Calculated properties

- Be1 Mn2 Os1 Ti4 [P4/mmm, no. 123]: DFT (PBE) E_mix (ref. Ti2MnOs and Ti2MnBe, both Fm-3m) 22.69 meV/atom